Calculations on BiNiNpO6 (space group P-31c) with r²SCAN+U shifted to the HSE06 gap yield a n(E ⊥ c) at 589 nm of 2.64 and a refractive index n in the crystallographic c direction at λ = 589 nm of 2.71. Calculations on Ba₆Mo₃O₁₄ (space group P3, #143) with r²SCAN+U shifted to the HSE06 gap yield a n(E ⊥ c) at 589 nm of 2.07 and a refractive index n in the crystallographic c direction at λ = 589 nm of 2.04.